First-principles data

[PBEsol] ordered Hf0.5Zr0.5ReSi (Amm2, No. 38) (remark: doubtful: it includes the strain energy of another functional's geometry): enthalpy of formation = -0.8 eV atom⁻¹
[r²SCAN] Sn4C3Ge (P-43m, No. 215): enthalpy of formation = 0.8 eV atom⁻¹
[LAK] PbGe2Si7 (R3m, No. 160) (remark: doubtful: it includes the strain energy of another functional's geometry): enthalpy of formation = 0.2 eV atom⁻¹
[AM05] Ca3Ag3As2P (P-62c) (remark: doubtful: it includes the strain energy of another functional's geometry): enthalpy of formation = -0.8 eV atom⁻¹
[PBEsol] Ti2LaRbS6 (P4/mmm, No. 123): enthalpy of formation = -1.5 eV atom⁻¹
[vdW-DF-C09] ScCu2GaO4 (P2/m): enthalpy of formation = -2.0 eV atom⁻¹
[SevenNet-0 (machine-learned potential)] InAg5AsO6 (P312, No. 149): enthalpy of formation = -0.7 eV atom⁻¹
[PBE] ordered Ta0.5Nb0.5P (P3m1, No. 156): enthalpy of formation = -0.2 eV atom⁻¹
[PBEsol] Ag2H2OS (Pm, No. 6): enthalpy of formation = -0.3 eV atom⁻¹
[PET-OMAD-S+D3(BJ) (machine-learned potential)] Zn6S5Se (P-4m2, No. 115): enthalpy of formation = -0.8 eV atom⁻¹
[PBE] ordered RuSn0.25Si0.75 (R3, No. 146): enthalpy of formation = -0.4 eV atom⁻¹
[LDA] SnVS4 (P3m1, No. 156) (remark: doubtful: it includes the strain energy of another functional's geometry): enthalpy of formation = -0.7 eV atom⁻¹
[LDA] PtPdS2 (C2/m, No. 12): enthalpy of formation = -0.4 eV atom⁻¹
[r²SCAN] Re6IrPd (P-6m2) (remark: doubtful: it includes the strain energy of another functional's geometry): enthalpy of formation = -0.2 eV atom⁻¹
[PBEsol] NiVZrSi2 (I-4m2, No. 119): enthalpy of formation = -0.6 eV atom⁻¹
[r2SCAN+rVV10] RuNi (P3m1) (remark: doubtful: it includes the strain energy of another functional's geometry): enthalpy of formation = 0.2 eV atom⁻¹